First-principles data

Within HSE06-D3(BJ)//r2SCAN+rVV10, the reaction O-H* + SiMe3Cl + NMe3 → O-SiMe3* + NMe3·HCl (first ligand exchange) on hydroxylated α-cristobalite SiO2(101) with 4.9 single silanols per nm² (1.63 nm² cell) (remark: not checked against measurements) is found to have a co-adsorption energy of the two molecules in the initial state, with negative values meaning binding of -1.56 eV, an energy of reaction between isolated reactants and isolated products of -1.02 eV, a reaction energy at the most stable site found, from separated reactants to separated products of -1.11 eV, a reaction energy from separated reactants to adsorbed products, before desorption of -1.50 eV and an energy needed to release the adsorbed product into the gas phase of 0.47 eV.